We ran DD-PBE0 on HSE06 geometries on a hafnium dopant on a zirconium site complexed with interstitial oxygen in m-zirconium oxide (charge -1, spin 1/2, about C1 symmetry, nucleus: Zr with 8 O at 2.07 to 2.36 Å, 2.21 Å from the atom with the most spin) (remark: this charge is never the stable one; the isotropic part lacks core polarization) and found that its Zr-91 spin-dipolar hyperfine constant A_dip (A∥ = A_iso + 2A_dip) is 0.45 MHz.